[r²SCAN molecular dynamics] amorphous HfO2 slab, bare before O was replaced by 2 F at 2.5 per nm², recoil ejection of HfF from the surface, 17.96 eV recoil along the outward surface normal applied to HfF as a unit, bridging ligands included, 3 Hf-O, 3 Hf-F and 1 F-Hf surface bonds, Hf 2.83 Å beneath the topmost atom, 1.19 nm² supercell, T = 0 K, single MD trajectory, fragment taken as the kicked atoms with any ligands carried along, less any that detached (remark: may be off, as the trajectory didn't conserve energy well; a learned potential made the glass): kinetic energy of the departing fragment along the normal (at 14.07 fs) = 14.93 eV, kinetic energy of the departing fragment along the normal (at 26.33 fs) = 11.26 eV, kinetic energy of the departing fragment along the normal (at 42.69 fs) = 7.79 eV, kinetic energy of the departing fragment along the normal (at 63.1 fs) = 5.41 eV, kinetic energy of the departing fragment along the normal (at 87.46 fs) = 3.99 eV, kinetic energy of the departing fragment along the normal (at 115.94 fs) = 2.20 eV